Simulation summary

* B-type Sc2O3(2 0 -1) in C2/m, #12, O termination above O and 2 Sc, from the bulk band edges: HSE electron affinity (EA) 2.74 eV
* BaPtTeO6(11-22) in P312, #149, O termination above 2 O, from the bulk band edges: HSE electron affinity (EA) 3.06 eV
* CH3CoNa3O7P2(0 0 1) in P21/m, #11, 2 Na termination above O, from the bulk band edges: HSE electron affinity (EA) -0.84 eV
* Sr3BiN in Pm-3m, (210) surface, ending in half a plane of SrBi over Sr2N, from the bulk band edges: r2SCAN+rVV10 electron affinity (EA) 2.18 eV
* BaCe(CO3)2F(0001) in R-3m, #166, half a plane of Ba termination above F, from the bulk band edges: HSE electron affinity (EA) -0.97 eV
* SrNi2V2O8(1 1 0) in I41cd, #110, half a plane of O termination above O (out of NiV2O4), NiV2O3 (out of NiV2O4), half a plane of O, O, Sr2Ni2O2, O and 2 O, from the bulk band edges: HSE electron affinity (EA) 4.92 eV
* Ca3Sn2O7 in Cmc21, (100) surface, ending in O over Ca, from the bulk band edges: r²SCAN electron affinity (EA) 1.66 eV
* AgCuGa2O4(10-11) in P-6m2, #187, half a plane of Ga termination above O, from the bulk band edges: r²SCAN electron affinity (EA) 3.67 eV
* SrBON in P21/c, (001) surface, ending in O over O and Sr2B2N, from the bulk band edges: HSE electron affinity (EA) 0.97 eV
* Ca3In2P4 in Pnnm, (010) surface, ending in Ca over P, from the bulk band edges: HSE electron affinity (EA) 1.90 eV
* CaB2C2(1 0 3) in I4/mcm, #140, BC termination above Ca, from the bulk band edges: r²SCAN electron affinity (EA) 3.12 eV
* K2CdCr2O8·2H2O in P-1, (001) surface, ending in H over 2 O, from the bulk band edges: r²SCAN electron affinity (EA) 4.35 eV
* Ba3TaAs3O(0 1 1) in Pnma, #62, BaAs termination above BaAs and TaO, from the bulk band edges: HSE electron affinity (EA) 2.11 eV
* Ba3Bi2Te2S4(0001) in R-3m, #166, Te termination above Bi, from the bulk band edges: r2SCAN+rVV10 electron affinity (EA) 4.62 eV
* YNb3S6 in P63/mcm, (10-10) surface, ending in NbS2 over YNbS2, from the bulk band edges: r²SCAN electron affinity (EA) 3.74 eV
* AgVP2O7 in P21/c, (100) surface, ending in O over O and P, from the bulk band edges: r2SCAN+U electron affinity (EA) 4.74 eV